{"formula": "HfCo2Si2", "sg": "I4/mmm, no. 139", "case": "ε_biax = -3% in the (100) plane", "xc": "r²SCAN", "volume [Å3/atom]": 12.6}
{"formula": "ZnPt7", "sg": "Fm-3m, no. 225", "xc": "BEEF-vdW", "bulk elastic modulus [GPa]": 207}